Task: estimate the r²SCAN result for a (11-20) slab of B4CaSc (space group P6/mmm, #191) (d_slab = 9.5 Å).
Answer: work function 3.0 eV

Q: What does PBEsol give for a (0 1 0) slab of CuNi3Sn3 (space group Cm, #8) (d_slab = 6.1 Å)?
A: The work function is 4.5 eV.

Q: What does LDA give for a (1 0 0) slab of CoCuPt (space group I4mm, #107) (d_slab = 4.0 Å)?
A: The work function is 5.2 eV.

Task: estimate the r²SCAN result for a (010)-oriented film of HfNbZr3 (thickness t ≈ 14 Å (ordered-cell indices), Ta substitution at the outermost Zr sites).
Answer: work function 4.1 eV

Task: estimate the r²SCAN result for the (10-10) surface of Zr3Ir2RhAl3 (space group P-62m) (6.1 Å film).
Answer: work function 3.6 eV

Task: estimate the HISS result for the (110) surface of Ca4YIn5 (space group P4/mmm) (8.0 Å film) (remark: doubtful: the cells may differ in a second way, such as a distortion that only some of them made, so their differences needn't come from the stated change).
Answer: work function 3.7 eV

Task: estimate the HSE06 result for a (11-20) slab of HfN2Sc (space group R-3m, #166) (d_slab = 4.8 Å).
Answer: work function 2.8 eV

Task: estimate the HISS result for a (101)-oriented film of LaSc5Zn4 (ca. 10 Å thick, in the ordered crystal's own setting).
Answer: work function 3.5 eV

Q: What does r²SCAN give for the (100) surface of V2MnPd6 (space group C2/m) (8.1 Å film)?
A: The work function is 4.0 eV.

Task: estimate the r²SCAN result for the (110) surface of Hf4MoPd (space group P4/mmm) (11.7 Å film).
Answer: work function 4.2 eV

Task: estimate the r²SCAN result for a (1 0 0) slab of Cu2MoTi5 (space group I4/mmm, #139) (d_slab = 4.4 Å).
Answer: work function 4.1 eV

Task: estimate the HSE06 result for a (10-10)-oriented film of GeTi2 (thickness ~12 Å, W replacing the outermost Ti atoms) (remark: doubtful: this k-mesh is coarse for a metal).
Answer: work function 4.4 eV